Calculated properties

alpha-quartz GeO2 [P3121], B on Ge's site, charge +1, spin 1, about C1 symmetry, nucleus: O with 2 Ge at 1.73 to 1.75 Å, 4.74 Å from the atom with the most spin by HSE06 hybrid DFT (remark: a lower, rearranged state exists) → ¹⁷O HFC principal value Aii (lowest in magnitude) 3.57 MHz, principal component of A(¹⁷O) with the second-largest magnitude 3.63 MHz, largest-magnitude principal value of the ¹⁷O hyperfine tensor -5.62 MHz, core-polarization contribution to the ¹⁷O isotropic hyperfine coupling constant 2.50 MHz
InGaZnO4 [P2/m, no. 10], Ag substitutional on Ga, Ga and Zn ordered in rows, charge +1, spin 1/2, about Cs symmetry, nucleus: O with 2 Zn at 1.99 to 2.00 Å, 1 Ga at 2.14 Å and 1 Ag at 2.25 Å, with the most spin by HSE06 hybrid DFT → ¹⁷O HFC principal value Aii (lowest in magnitude) 52.2 MHz, principal component of A(¹⁷O) with the second-largest magnitude 52.4 MHz, largest-magnitude principal value of the ¹⁷O hyperfine tensor -241 MHz, core-polarization contribution to the ¹⁷O isotropic hyperfine coupling constant 84.3 MHz
alpha-Al2O3 [R-3c], C on O's site, charge +3, spin 1/2, about C1 symmetry, nucleus: O with 4 Al at 1.85 to 2.00 Å, 2.51 Å from the atom with the most spin by HSE06 hybrid DFT → ¹⁷O HFC principal value Aii (lowest in magnitude) -10.1 MHz, principal component of A(¹⁷O) with the second-largest magnitude -10.5 MHz, largest-magnitude principal value of the ¹⁷O hyperfine tensor -30.3 MHz, core-polarization contribution to the ¹⁷O isotropic hyperfine coupling constant 5.03 MHz
rutile TiO2 [P42/mnm], Ga on Ti's site, charge +1, spin 1, about Cs symmetry, nucleus: O with 3 Ti at 1.92 to 2.09 Å, 2.71 Å from the atom with the most spin, mean of 2 alike by HSE06 hybrid DFT → ¹⁷O HFC principal value Aii (lowest in magnitude) -0.98 MHz, principal component of A(¹⁷O) with the second-largest magnitude -9.08 MHz, largest-magnitude principal value of the ¹⁷O hyperfine tensor -10.3 MHz, core-polarization contribution to the ¹⁷O isotropic hyperfine coupling constant 4.62 MHz